Cr1 O3 V1 (space group P1)
functional: r2SCAN+U
valence-band separation Ev1 − Ev2 within the VBM spin channel: 0.07 eV

Mn1 O3 Zn1 (space group C2/m)
functional: r2SCAN+U
valence-band separation Ev1 − Ev2 within the VBM spin channel: 0.21 eV

C12H12N8NiO (space group P-1)
functional: r2SCAN+rVV10
valence-band separation Ev1 − Ev2 within the VBM spin channel: 0.11 eV
splitting between the highest spin-up and highest spin-down valence states: 0.01 eV

Cs1 F6 Hg1 Sr1 (space group Imma)
functional: DFT-r2SCAN
valence-band separation Ev1 − Ev2 within the VBM spin channel: 0.04 eV